r2SCAN ΔSCF predicts that the beryllium-oxygen pair (Be_C–O_C) in diamond (C) (charge -2, atom: Be with 1 O at 1.59 Å and 3 C at 1.64 to 1.65 Å, part of the defect) (remark: such values missed their lab check, which had only other elements; one k-point can split like atoms by about 0.3 eV) has a Be 1s XPS chemical shift vs. Be on the C site (q = -2) of 1.71 eV. B3LYP-D4/C-PCM with 12 explicit outer waters gives aqueous [TiF2(OH)3(H2O)]²⁻ (octahedral, doublet) an average Ti–F bond length of 2.042 Å, a Ti–O(H) bond length (avg.) of 2.015 Å, an average Ti–O distance to the coordinated water molecules of 2.343 Å, a number of hydrogen bonds donated to outer-sphere water molecules of 4 and a n_HB accepted from outer-shell waters of 9. r2SCAN-D4/SMD//B3LYP-D4 predicts that the aqueous cleavage of the Si-O bond of Si(OH)3-OH by H3PO4 (1 further explicit water, etchant at 1 mol/L, associative path) (remark: this method missed its lab check; the change with temperature is unreliable) has a log₁₀(k_TST/s⁻¹) per bond (80 °C, [etchant] = 1 M) of 4.3 and a log₁₀(k_TST/s⁻¹) per bond (160 °C, [etchant] = 1 M) of 3.9. PBEsol + non-self-consistent spin-orbit coupling on rescaled r2SCAN geometries gives a freestanding 2.06-nm-thick (0001)-oriented thin film of Pd2Al3 (P-3m1, trigonal) (20 atomic layers thick, terminated on each side by Al 1.02 Å above the next Pd plane before relaxation, current in the [11-20] direction at 300 K) (remark: not checked against measurements) a ballistic conductance per unit width of 13.9 G₀/nm, a ballistic conductance per unit area of 0.524 ×10¹⁵ S/m², a (G_bal/A)/(G_bal/A)_bulk of 0.943 and a bulk-normalized conductivity (CRTA, same τ as bulk) of 0.968.